bare Si(100), with buckled dimers (p(2×2)) versus methylated amorphous SiO2 (a model of SiOCH), with 2.8 Si-CH3 and 1.4 OH per nm², initial uptake of AsH3 with no inhibitor, precursor partial pressure 10 Pa | transition-state theory on HSE06-D3(BJ)//r²SCAN+rVV10 (no better than guessing on published processes) (remark: r2SCAN+rVV10 missed its lab check on sticking probabilities; first steps on ideal surfaces, not a film's selectivity; one patch of a glass that a learned potential made; the slab may have a lower form; this approach missed its lab check on selectivity) | log10 of the ratio of the uptake rate on bare Si to that on SiOCH at 400 °C: 20.5 | log10 of the ratio of the uptake rate on bare Si to that on SiOCH at 500 °C: 17.5